Computed values

With r²SCAN+rVV10, we obtain for KGaAl2I8 (#147) a calculated band gap of 3.08 eV.
With HSE06 hybrid DFT, we obtain for C22H24N2O18 (#2) a calculated band gap of 4.15 eV.
With HSE06 hybrid DFT, we obtain for K3NaSn2O6 (C2/m) a calculated band gap of 4.34 eV.
Calculations on K4La3PuTe8 (R-3m) with HSE06 hybrid DFT yield a calculated band gap of 1.91 eV.
Calculations on Sc3BiSb2 (C2/c) with HSE06 hybrid DFT yield a calculated band gap of 0.00 eV.
With r2SCAN meta-GGA, we obtain for Mg2Ag5 (C2/c) a calculated band gap of 0.00 eV.
With HSE06 hybrid DFT, we obtain for NpS2 (#225) a calculated band gap of 1.89 eV.
With r2SCAN meta-GGA, we obtain for CoGaIO6 (#163) a calculated band gap of 1.25 eV.